DFT results

[r2SCAN+rVV10] bare GaN(10-10), band of the antisymmetric Ga-N stretch of N bonded to three Ga and Si (the higher in wavenumber of 2 such; one mode per cell) at the reacting site after the step SiMe3(NMe2) → SiMe3* + NMe2*, 1.0 nm² cell (remark: the product may have lower forms): harmonic wavenumber = 595 cm-1
[r2SCAN+rVV10] OH-terminated α-Al2O3(0001) with 15.3 bridging OH nm⁻², band of the twist of CH2 bonded to two C (one mode per cell) at the reacting site after the step O-H* + Si(nPr)Cl3 → O-Si(nPr)Cl2* + HCl, 1.4 nm² supercell (remark: such values missed their lab check in r2SCAN+rVV10; the product may have lower forms): harmonic wavenumber = 1328 cm-1, harmonic wavenumber with D in place of H = 975 cm-1
[r2SCAN+rVV10] a-SiO2 with 4.1 surface OH sites per nm², band of the symmetric Si-C stretch of CH3 bonded to Si (one mode per cell) at the reacting site before the step O-H* + O-SiMe2(NMe2)* → (O)2SiMe2* + HNMe2 (earlier: SiMe2(NMe2)2 binds at O-H and loses NMe2 as HNMe2), 1.5 nm² supercell (remark: such values missed their lab check in r2SCAN+rVV10; one small patch, and a learned potential made the glass; less sure, as it couples to atoms that were held): harmonic wavenumber = 718 cm-1
[rev-vdW-DF2] H/Si(100)-(2×1) at 1 ML coverage (one H on each dimerized Si), band of the bend of SiH bonded to three Si (10 modes per cell) at the reacting site before the step Si-H* + MoOCl4 → Si-MoOCl3* + HCl, 1.2 nm² supercell: harmonic wavenumber (intensity-weighted mean) = 592 cm-1